First-principles data

amorphous In-Ga-Zn oxide (In:Ga:Zn = 3:2:1), In atom (bonded to 5 O at 2.08 to 2.24 Å), defect-free, quenched sample 6 by r²SCAN (remark: such values missed their lab check, which had only other elements; a learned potential made the glass) => indium-115 quadrupolar coupling C_Q -106 MHz, electric field gradient asymmetry parameter 0.88
amorphous In-Ga oxide (In:Ga = 1:1), In atom (bonded to 6 O at 2.14 to 2.32 Å), defect-free, quenched sample 8 by HSE06 on r²SCAN geometries (remark: such values missed their lab check, which had only other elements; a learned potential made the glass) => indium-115 quadrupolar coupling C_Q 127 MHz